GGA-PBE gives CsRbSn2Cl6 in P4/mmm an electron band mass of 0.20 m_0.